Simulation summary

Task: estimate the hybrid DFT (HSE06) result for fluorite-type AuIn2 (uniaxial [111] strain of +1.6%) (remark: without LO-TO splitting).
Answer: highest zone-center phonon 118 cm-1